First-principles data

r2SCAN gives LaAsTe (Pnma) a density of 6.53 g/cc, a formation energy with respect to competing phases of -45 meV/atom and a cohesive energy of the solid of 4.53 eV/atom.
PBE predicts that witherite (BaCO3) (Pnma) has a density of 4.02 g/cc, a formation energy with respect to competing phases of 14 meV/atom and a cohesive energy of the solid of 6.10 eV/atom. Experiment gives it a density of 4.3 g/cm³ (288 K).
r2SCAN predicts that YMgPt2 (P63/mmc) has a density of 10.78 g/cc, a formation energy with respect to competing phases of 18 meV/atom, a cohesive energy of the solid of 5.41 eV/atom and an electronic density of states at the Fermi level N(EF) of 0.38 per eV per atom.
r²SCAN+rVV10 gives KNi2P2 (I4/mmm) a density of 4.02 g/cc, a formation energy with respect to competing phases of -12 meV/atom, a cohesive energy of the solid of 4.12 eV/atom and an electronic density of states at the Fermi level N(EF) of 0.47 per eV per atom.
r²SCAN+U gives VMoF6 (R-3) a density of 4.11 g/cc.
r²SCAN+U+rVV10 gives Rb2MnBrCl4 (P4/mmm) a density of 2.96 g/cc and a formation energy with respect to competing phases of 66 meV/atom.
r²SCAN+U gives AlCrF6 (R-3) a density of 3.58 g/cc and a formation energy with respect to competing phases of 6 meV/atom.
r2SCAN gives Cs2NaInH6 (R-3m) a density of 3.79 g/cc, a formation energy with respect to competing phases of 10 meV/atom and a cohesive energy of the solid of 2.09 eV/atom.
r2SCAN gives TiNb2Fe3C (I41/amd) a density of 7.39 g/cc, a cohesive energy of the solid of 5.91 eV/atom and an electronic density of states at the Fermi level N(EF) of 0.587 per eV per atom.
r2SCAN predicts that ScCrIr2B2 (Cmmm) has a density of 11.14 g/cc, a cohesive energy of the solid of 6.25 eV/atom and an electronic density of states at the Fermi level N(EF) of 0.30 per eV per atom.
r2SCAN predicts that V2H (P42/m) has a density of 5.76 g/cc, a formation energy with respect to competing phases of 86 meV/atom, a cohesive energy of the solid of 4.00 eV/atom and an electronic density of states at the Fermi level N(EF) of 0.69 per eV per atom.
r²SCAN+U predicts that Na2OsVO6 (C2/m) has a density of 6.03 g/cc, a formation energy with respect to competing phases of 47 meV/atom and an electronic density of states at the Fermi level N(EF) of 0.12 per eV per atom.